Va(Ru)–B(i) in cubic RuSi (ruthenium monosilicide) (space group Pm-3m, no. 221) was studied in r2SCAN (remark: not checked against measurements), where its formation energy relative to that of B's most stable site (extreme Ru-rich limit, where a native defect costs no energy) equals 1.63 eV, its formation energy relative to that of B's most stable site (extreme Si-rich limit, where a native defect costs no energy) equals 0.17 eV and its formation energy relative to that of B's most stable site (chemical potentials midway between their two extremes) equals 0.90 eV.